Computed values

* Ru<sub>2</sub>Al<sub>3</sub> [I4/mmm, #139], cobalt incorporated on the ruthenium sublattice: PBEsol on r2SCAN geometries (remark: not checked against measurements) dissolution energy of Co with elemental bulk Co and Ru as reference states 0.41 eV
* β-Ga2O3 [C2/m], N on O's site next to interstitial Ga, in its lowest form at each charge: HSE06 hybrid DFT (remark: not checked against measurements) ΔE^f (q = +2, E<sub>F</sub> = E<sub>v</sub>, hydrostatic, ΔV/V<sub>0</sub> = -1.5%) 290 meV, ΔE^f (q = +2, E<sub>F</sub> = E<sub>v</sub>, hydrostatic, ΔV/V<sub>0</sub> = +1.5%) -280 meV, ΔE<sub>form</sub> (-2% biaxial strain, (001) plane, q = +2, E<sub>F</sub> at VBM) 436 meV, ΔE<sub>form</sub> (+2% biaxial strain, (001) plane, q = +2, E<sub>F</sub> at VBM) -270 meV, formation energy change ΔE<sub>form</sub> at the VBM for defect charge +2 (uniaxial stress ∥ [100], -1% strain) 104 meV, formation energy change ΔE<sub>form</sub> at the VBM for defect charge +2 (uniaxial stress ∥ [100], +1% strain) -108 meV
* the gas-phase dissociative electron attachment e⁻ + SbH(iPr)2 → SbH(iPr) + iPr⁻: PBE0-D3(BJ)//ωB97X-D3(BJ) (remark: not checked against measurements) thermochemical reaction threshold ΔE(0 K) 2.49 eV
* an In vacancy near the interface of Al2O3 on As-terminated In0.5Ga0.5As(001), 2.3 Å into the In0.5Ga0.5As from interface 2, the lower As-terminated (001) face of In0.5Ga0.5As against Al2O3, at a site bonded to 4 As: HISS (remark: one site in one model; shallow levels aren't counted; the defect moves or rebonds away from this site) charge state stable throughout the band gap of In<sub>0.5</sub>Ga<sub>0.5</sub>As 1 e
* Si on Hf's site near the interface of orthorhombic Hf0.5Zr0.5O2(100) on amorphous SiO2, 0.1 Å into the amorphous SiO2 from interface 1, at a site bonded to 6 O: HISS (remark: one site in one model; shallow levels aren't counted; includes a wider rearrangement of the stack) equilibrium defect charge state for E<sub>F</sub> at the orthorhombic Hf<sub>0.5</sub>Zr<sub>0.5</sub>O<sub>2</sub> VBM 0.00 e, q<sub>stable</sub> at E<sub>F</sub> = E<sub>CBM</sub> of orthorhombic Hf<sub>0.5</sub>Zr<sub>0.5</sub>O<sub>2</sub> -2 e
* Ti<sub>2</sub>CN [I4<sub>1</sub>/amd, #141], O trapped at a vacancy of C: RPBE on rescaled r2SCAN geometries (remark: not checked against measurements; the lowest interstitial has a host atom off its site, which may take a high barrier to reach; in the undisturbed crystal it would dissolve less, bind to vacancies much more strongly and perhaps move faster; the lone vacancy reconstructs, with one N atom moved from its own site to a site of C) log10 of the vacancy concentration per host atom required to trap 50% of the O at 100 °C -64.8, log10 of the vacancy concentration per host atom required to trap 50% of the O at 400 °C -35.8, log10 of the vacancy concentration per host atom required to trap 50% of the O at 800 °C -22.4
* rutile cell of 16 TiO<sub>2</sub> formula units with substitution of 1 B for Ti and 1 F for O, lowest arrangement found, stress-free, space group P1, the ideal rutile cell's axes a ≤ b, single domain at 0 K and fixed strain: DFT-LDA (remark: the same calculation in r2SCAN+rVV10 missed its lab check; the rutile cell can't hold a distortion that may lower it; the cell is polar, so this may be a frozen ferroelectric's response; undoped rutile TiO2 comes out much too soft) lowest principal value of the static dielectric constant κ 92.2, middle principal value of the diagonalised static permittivity tensor 98.9, largest principal static dielectric constant 148
* GaSb (gallium antimonide), missing antimony atom, net spin 0 μB at charge +1 and 1 μB at charge 0: DD-r2SCAN (remark: one charge is never the lowest (negative U)) configuration coordinate displacement ΔQ for the +1/0 transition 6.56 amu^½ Å, maximum atomic displacement between charge states +1 and 0 0.70 Å
* interstitial Co in Si-rich a-SiN:H (13 at.% H), Fermi level at mid-gap: r2SCAN meta-GGA (remark: not checked against measurements; the glass is a bond-switching model; no lower charge was tried) energetically favored charge state -1 e
* adsorbate-free Si(111)-2×2 surface with adatoms, band of the antisymmetric Si-Cl stretch of Cl bonded to Si (one mode per cell) at the reacting site after the step SiH2Cl2(g) → SiHCl2* + H* (at an adatom and the nearest rest atom (bare Si and bare Si)), 1.5 nm² cell: rev-vdW-DF2 (remark: not checked against measurements; the product may have lower forms) absolute IR intensity A per cell (E-field perpendicular to the surface) 1.0 km/mol
* second transition state in the aqueous cleavage of the Si-H bond of Si(CH3)3-H (a cluster model of hydrogen-rich SiC or SiCO) by water, 3 further explicit waters, in pure water, direct path with no adduct; at this point: H transfer: ωB97M-V/SMD//B3LYP-D4 IAO charge on the central Si atom 1.58 e, IAO partial charge of the leaving hydrogen atom -0.56 e
* C-type scandium oxide, nitrogen incorporated on the oxygen sublattice adjacent to a missing scandium atom, charge +4, C1 symmetry, local vibrational mode: the 2nd highest of 5 found about its light atoms: HSE06 at r2SCAN's lattice (remark: its lab check passed, but had no case like this) harmonic wavenumber 1421 cm^-1
* vacuum-separated Hf<sub>0.5</sub>Zr<sub>0.5</sub>O<sub>2</sub> (101) slab containing 5 cation planes and constructed from the tetragonal structure (space group P42/nmc), indexed on a 3.6 × 3.6 × 5.2 Å cell, Hf and Zr in alternate planes, with 3 HCl taken up on each face per 45 Å² cell: r2SCAN+rVV10 (remark: not checked against measurements; the bare film is only metastable; it may have no barrier to the lower form; sensitive to the arrangement of H; only metastable) ionisation energy change ΔIE from the bare film (bulk band-edge reference, two-face average) 0.86 eV
* interstitial H in amorphous Ga-Zn oxide (Ga:Zn = 2:1), 168-atom sample no. 1: HSE06 (relaxed in HSE06) + transition-state theory with r2SCAN prefactors (remark: a learned potential made the glass; the activation energy is too high, to judge by measurements) log10 D (cm²/s) at 100 °C, E<sub>F</sub> at the CBM, with trapping in charge state -1 -16.3, log10 D (cm²/s) at 200 °C, E<sub>F</sub> at the CBM, with trapping in charge state -1 -13.0
* uncovered (111) face of rhodium, surface Rh atom (bonded to 9 Rh, and to Si of the adsorbate; 0.1 Å above the adsorbate-free surface's top heavy atom) beside reacted SiHCl3 (split into Cl2Si (on Rh), H (on Rh) and Cl (on Rh)), coverage 1.01 per nm²: PBEsol ΔSCF on r2SCAN+rVV10 geometries (remark: its lab check passed, but had no case like this; other products may be lower) Rh 3d5/2 BE (vs. E<sub>F</sub>, one-point calibration to experiment) 306.91 eV, E<sub>B</sub>(Rh 3d5/2) − E<sub>B</sub>(substrate Rh 3d5/2) -0.31 eV
* Al(N(CH<sub>3</sub>)<sub>2</sub>)2* → Al(N(CH<sub>3</sub>)<sub>2</sub>)* + N(CH<sub>3</sub>)<sub>2</sub>* at the Al-terminated NiAl (100) surface: optB88-vdW//rev-vdW-DF2 (remark: the same calculation in rev-vdW-DF2 missed its lab check) reaction barrier measured from the adsorbed reactant 0.84 eV
* oxidation by aqueous H<sub>2</sub>O<sub>2</sub> of the Si–Si bond in silicon modeled as a Si(OH)<sub>3</sub>–Si(SiH<sub>3</sub>)<sub>3</sub> cluster, 3 further explicit waters, etchant at 1 mol/L, multistep oxidation: LC-ωPBE-D3(BJ)/SMD//B3LYP-D4 (remark: this method missed its lab check) largest free energy barrier at 25 °C measured from the reactants or any preceding minimum 114.2 kJ/mol, log10(k<sub>Eyring</sub>/s⁻¹) per bond at 25 °C with 1 mol/L etchant -7.2
* MgO (magnesium oxide), mercury incorporated on the magnesium sublattice, charge +1, spin 1/2, about D4h symmetry, nucleus: Mg with 6 O at 2.05 to 2.10 Å, 4.26 Å from the atom with the most spin, mean of 4 alike: HSE06 hybrid DFT (remark: the isotropic part lacks core polarization) magnesium-25 hyperfine interaction along the principal axis of weakest coupling -0.30 MHz, ²⁵Mg principal hyperfine coupling constant of intermediate magnitude -0.31 MHz, ²⁵Mg HFC principal component A<sub>ii</sub> (largest in magnitude) -1.71 MHz
* bare Mo(110), band of the umbrella of CH3 bonded to N (one mode per cell) at the reacting site after the step NMe2* → NMe* + CH3* (earlier: NMe2 is adsorbed alone), 1.1 nm² cell: GGA-PBEsol (remark: such values missed their lab check in r2SCAN+rVV10; the product may have lower forms) harmonic wavenumber 1353 cm^-1
* β-Si<sub>3</sub>N<sub>4</sub>(0001) (NH<sub>2</sub>: 6.0 nm⁻², NH: 6.0 nm⁻²), band of the symmetric C-H stretch of CH3 bonded to N (mixed with the C-H stretch of CH2 bonded to C and N; one mode per cell) at the reacting site before the step N-Hf(NH2)(NEtMe)2* + NH3 → N-Hf(NH2)2(NEtMe)* + HNEtMe (earlier: Hf(NEtMe)4 binds at N-H and loses NEtMe as HNEtMe, then NH3 replaces the grafted group's NEtMe with NH2, releasing HNEtMe), 1.5 nm² cell: r2SCAN+rVV10 d<sub>avg</sub> of the bonds involved in the stretching mode 1.103 Å, bond-projected interatomic force constant in Cartesian coordinates 26.7 eV/Å², proportion of the band due to the named motion 55 %
* second transition state in the aqueous cleavage of the Ge-N bond of GeF3-NH2 (a cluster model of the oxidised surface of a nitride of Ge) by HF with H3O⁺, 3 further explicit waters, etchant at 1 mol/L, its parts already together, associative path; at this point: H transfer: B3LYP-D4/C-PCM length of the Ge–N bond to the leaving group 1.862 Å, magnitude of the imaginary wavenumber 592 cm^-1
* Ga_Ni in a-Ni<sub>55</sub>W<sub>45</sub>, mean over sites: RPBE on r2SCAN geometries (remark: the same calculation in r2SCAN missed its lab check; a learned potential made the glass; some hops end in hardly any well; only 2 sites gave a value; sites were chosen for an easy hop of the host's atom) vacancy-mechanism activation energy referenced to Ni self-diffusion, ΔE<sub>m</sub> − E<sub>b</sub> with E<sub>b</sub> positive for attraction -0.23 eV
* CoCl<sub>2</sub>(10-14) with a single extra CoCl<sub>2</sub> formula unit, reaction Co(C2H5)2* → Co(C2H5)2(g) at the added Co atom (originally bonded to 4 Cl), 1.49 nm² cell: HSE06-D3(BJ)//r2SCAN+rVV10 (remark: not checked against measurements; another spin state is close in energy) E<sub>des</sub> of the etch product 1.53 eV
* GaN (gallium nitride), manganese incorporated on the gallium sublattice adjacent to phosphorus incorporated on the nitrogen sublattice, charge +2, spin 1, about C3v symmetry, nucleus: P with 1 Mn at 2.16 Å and 3 Ga at 2.27 Å, part of the defect, 2.16 Å from the atom with the most spin: HSE06 hybrid DFT (remark: the isotropic part lacks core polarization) ³¹P isotropic hyperfine interaction a<sub>iso</sub> -44.3 MHz, ³¹P anisotropic hyperfine coupling constant b (A∥ = a + 2b) -24.6 MHz